- YAu4Sn [P6/mmm]: r²SCAN+SOC DOS within ~0.2 eV of EF 0.420 states/eV per atom
- tetragonal NiMoTi2 [P4/mmm]: DFT (PBEsol) DOS within ~0.2 eV of EF 0.932 states/eV per atom, VRH shear modulus G 51.52 GPa, isotropic Young's modulus in the Voigt–Reuss–Hill (VRH) scheme 140.8 GPa, second-order elastic constant C11 256.8 GPa, second-order elastic constant C12 165.7 GPa, second-order elastic constant C13 111.7 GPa
- Ti2SnN [R3m]: HSE12s DOS within ~0.2 eV of EF 0.445 states/eV per atom, average band velocity magnitude at EF 4.923 10⁵ m/s
- tetragonal PdCo2FeN [P4/mmm], sheared by +2.25% between the [110] and [001] axes: hybrid DFT (HSE06) DOS within ~0.2 eV of EF 0.243 states/eV per atom, spin polarization near EF -70.48 %, largest single-site spin moment (m_max) 3.293 μB, energy difference ΔE with respect to the unstrained lattice 1.307 meV/atom, stress in shear 1.526 GPa
- rhombohedral FeV3Ta2 [R-3m]: BEEF-vdW DOS within ~0.2 eV of EF 0.970 states/eV per atom
- cubic Ti4BN3 [Pm-3m], using the Zr4BN3 cell parameters: LAK DOS within ~0.2 eV of EF 0.479 states/eV per atom
- tetragonal Pd2PtTi [P4/mmm], using the HfPtPd2 cell parameters: SCAN DOS within ~0.2 eV of EF 0.333 states/eV per atom, average band velocity magnitude at EF 2.662 10⁵ m/s
- L21 AlCo2Mn, (001)-plane biaxial strain: +0.8%: DFT (r2SCAN) DOS within ~0.2 eV of EF 0.591 states/eV per atom, average band velocity magnitude at EF 1.877 10⁵ m/s, spin polarization near EF 26.31 %, largest single-site spin moment (m_max) 2.935 μB, energy difference ΔE with respect to the unstrained lattice 1.225 meV/atom, half-trace of the in-plane stress tensor (compression negative) 2.160 GPa
- cubic NiRhMo6 [Pm-3]: rev-vdW-DF2 DOS within ~0.2 eV of EF 1.230 states/eV per atom
- orthorhombic Ga2In2N3Sb [Amm2]: DFT (PBEsol) (remark: doubtful) DOS within ~0.2 eV of EF 0.158 states/eV per atom
- PdAuZn [I4mm], +0.75% biaxial strain in the (001) plane: HSE12s DOS within ~0.2 eV of EF 0.279 states/eV per atom, average band velocity magnitude at EF 10.24 10⁵ m/s, energy difference ΔE with respect to the unstrained lattice 0.503 meV/atom, half-trace of the in-plane stress tensor (compression negative) 0.686 GPa
- tetragonal Cu2HfTiGe4 [P4mm]: r²SCAN-L DOS within ~0.2 eV of EF 0.452 states/eV per atom
- cubic GaCa3O [Pm-3m], (001)-plane biaxial strain: -0.8%: WC DOS within ~0.2 eV of EF 0.729 states/eV per atom
- cubic Fe5Nb [F-43m], 6 GPa: DFT (PBEsol) DOS within ~0.2 eV of EF 1.191 states/eV per atom, spin polarization near EF -41.19 %, largest single-site spin moment (m_max) 2.641 μB
- Ni2InAuSn2 [P-4m2], on the lattice of Cu2InAuSn2: DFT (PBEsol) DOS within ~0.2 eV of EF 0.532 states/eV per atom
- monoclinic PtSeTe [C2/m], sheared by +0.75% between the [010] and [001] axes: DFT-LDA DOS within ~0.2 eV of EF 0.405 states/eV per atom, energy difference ΔE with respect to the unstrained lattice 0.191 meV/atom, stress in shear 0.366 GPa